Calculated properties

IrPt2S6 (C2/m) | HSE06+D3(BJ) | theoretical band-gap energy: 0.0 eV
Ca<sub>8</sub>Pd<sub>3</sub>Au<sub>3</sub>Zn<sub>2</sub> (Fmm2) | DFT (r2SCAN) | theoretical band-gap energy: 0.0 eV
ordered Ba<sub>2</sub>Mg<sub>0.5</sub>Zn<sub>0.5</sub>Bi<sub>2</sub> (I222) | DFT-PBEsol | theoretical band-gap energy: 0.3 eV
Hf4Co2Ni2SiGe7 (Cm) | hybrid DFT (HSE06) | theoretical band-gap energy: 0.0 eV
Y<sub>2</sub>C (yttrium hypocarbide), thin (11-20)-oriented layer, about 7 Å thick, with Lu for the outermost Y | hybrid DFT (HSE06) | theoretical band-gap energy: 0.0 eV
β-sodium tetrahydridoborate(110) surface (P4<sub>2</sub>/nmc), 9.0 Å film | DFT (r2SCAN) | theoretical band-gap energy: 6.9 eV
ZrIn<sub>2</sub>Al(100) surface (I4/mmm), 10.3 Å film | HISS | theoretical band-gap energy: 0.0 eV
MoOI<sub>4</sub> (P1) | PBEsol+DMFT | theoretical band-gap energy: 0.0 eV
Sb<sub>2</sub>AsTeS (C2/m) | r2SCAN+D3(BJ) | theoretical band-gap energy: 0.2 eV
Mo3S2Se4 (Cm), sheet, 1 layer | HSE06+D3(BJ) | theoretical band-gap energy: 2.0 eV
Nb<sub>11</sub>Mo(010) surface (Cmmm), 6.9 Å film | hybrid DFT (HSE06) | theoretical band-gap energy: 0.0 eV
Ba3CaTe2Se2 (Cmmm) | M06 | theoretical band-gap energy: 3.1 eV
Ir<sub>8</sub>Ni(110) surface (I4/mmm), 11.4 Å film | DFT-PBEsol | theoretical band-gap energy: 0.0 eV
BaPb<sub>3</sub>O<sub>4</sub> (Pm) | WC | theoretical band-gap energy: 2.0 eV
TiCo<sub>5</sub>(100) surface (Cmmm), 7.0 Å film | optB88-vdW (remark: doubtful) | theoretical band-gap energy: 0.0 eV
ZrMoS<sub>2</sub>Te<sub>2</sub> (Cm), ultrathin sheet, 1 layer | r2SCAN+D3(BJ) | theoretical band-gap energy: 0.0 eV
TiS<sub>5</sub> (Cmcm), ultrathin sheet, 1 layer | r2SCAN+D3(BJ) | theoretical band-gap energy: 0.0 eV
Sr6Al3GaAs8 (P1) | hybrid DFT (HSE06) | theoretical band-gap energy: 1.7 eV
YNiSn(10-10) surface (P-62m), 18.7 Å film | r2SCAN+rVV10 | theoretical band-gap energy: 0.0 eV
Hf3Pd2In3 (P-62m), (10-10) surface, 19.3 Å film | TASK | theoretical band-gap energy: 0.0 eV
BiTe<sub>2</sub>Br<sub>4</sub> (P-1), ultrathin sheet, 2 layers | HISS+SOC | theoretical band-gap energy: 1.6 eV
RuIrCuAl(110) surface (P4mm), 10.1 Å film | HISS+SOC | theoretical band-gap energy: 0.0 eV
ordered AgInTe<sub>1.5</sub>S<sub>0.5</sub> (C2) | revTPSS | theoretical band-gap energy: 0.3 eV
Sn2Te3 (Pnma), sheet, 2 layers | HSE12 | theoretical band-gap energy: 0.0 eV